crystal & space group & system & method & remark & result \\
\hline
monoclinic HfO$_2$ & #14 & Mg$_{Hf}$, charge state 0 & r²SCAN & - & Bader charge of Hf (one atom 3.2 Å from the defect's centre) 2.65 e; Bader charge of Hf (mean over 2 atoms 3.4 Å from the defect's centre) 2.64 e; Bader charge of Hf (mean over 2 atoms 3.5 Å from the defect's centre) 2.66 e; Bader charge of O (one atom 3.5 Å from the defect's centre) -1.29 e; Bader charge of Hf (one atom 3.6 Å from the defect's centre) 2.65 e; Bader charge of O (one atom 3.6 Å from the defect's centre) -1.30 e \\
chlorine-passivated Si(100)-2×1 surface with a single Cl on every dimer atom & - & Hf atom (bonded to 4 F, and to 2 Cl of the surface) of intact adsorbed HfF4, surface coverage 0.85 nm⁻² & r2SCAN on r2SCAN+rVV10 geometries & at best metastable, as a reacted form is lower; less sure, as electrons probably drifted into a level that the hole pulls down & Bader charge of Hf (with the core hole, counting its charge) 2.92 e; adsorbate's gain of Bader electrons with the core hole (which overstates the charge transfer) 0.22 \\
TiN(111)–Hf$_{0.5}$Zr$_{0.5}$O$_2$–TiN(111) sandwich structure with Hf$_{0.5}$Zr$_{0.5}$O$_2$ in the orthorhombic phase & - & Hf atom (bonded to 7 O at 2.02 to 2.26 Å; 5.1 Å into the orthorhombic Hf0.5Zr0.5O2 from the electrode's outer plane that the polarization points towards) in a stack & r²SCAN & one small model of the interface; the stack's own moments are left out & Bader charge of Hf (ground state) 2.64 e \\
MIM structure with a monoclinic HfO$_2$(010) dielectric, TiN(001) electrodes and 7.5 × 10¹⁴ cm⁻² of excess O & - & Hf atom (bonded to 7 O at 2.04 to 2.38 Å; 2.1 Å from the defect's centre; 3.2 Å into the monoclinic HfO2(010) from the electrode's outer plane) at an O vacancy (2.1 Å into the monoclinic HfO2(010) from the electrode's outer plane) in a stack & r²SCAN & one small model of the interface; includes a wider rearrangement of the stack & Bader charge of Hf (ground state) 2.73 e; gain of electrons on the atom with a core hole (in the bands within about 1 eV of the Fermi level) 0.31 \\